Simulation summary

Formula & Space group & Theory & Modulus of rigidity [GPa] & Young modulus [GPa] & measured \\
\hline
TiTaNb intermetallic & I4mm & DFT (PBE) & 29 & 81 & - \\
GdGaAl intermetallic & Pnma & r2SCAN meta-GGA & 51 & 125 & - \\
GdMgPd2 & Fm-3m & r2SCAN meta-GGA & 19.5 & 55 & - \\
stannite Cu$_{2}$ZnSiS$_{4}$ & I-42m & r2SCAN meta-GGA & 39 & 101 & - \\
thallium gold sulfide (TlAuS$_{2}$) & P4/mbm & r2SCAN+rVV10 & 14 & 38 & - \\
Ta$_{3}$Ir$_{2}$Be$_{7}$ intermetallic & R-3m & DFT (PBE) & 55.2 & 150 & - \\
CaCO$_{3}$-IIIb & - & r2SCAN meta-GGA & 31 & 80 & CaCO3 (calcite, R-3c): shear modulus 32 GPa (isotropic polycrystal average), Young's modulus 84.3 GPa \\
AgIn$_{3}$As$_{2}$Te$_{2}$ & Pmc2$_{1}$ & r2SCAN+rVV10 & 16.6 & 44.9 & - \\